Li3As [P63/mmc] | r2SCAN | static dielectric constant 11.2
silver orthosilicate [P4_2/n] | r2SCAN | static dielectric constant 8.9
CdAg2GeTe4 [I-4] | r2SCAN and r2SCAN+rVV10 | static dielectric constant 13.9
CdGeAsP [Cc] | r2SCAN | static dielectric constant 14.9